Calculated properties

compound & case & theory & remark & transition level above valence band of 4H-SiC (+1/0) [eV] \\
\hline
silicon on the carbon site near the interface of SiO$_{2}$ with the polar faces of 4H-SiC (model 3) & SiO$_{2}$ on C-face 4H-SiC(000$\bar{1}$), interface 2, 5.8 Å deep in the 4H-SiC, site with 4 Si neighbours & DFT-r2SCAN & one site in one model; the same calculation in HSE06 missed its lab check & 0.11 \\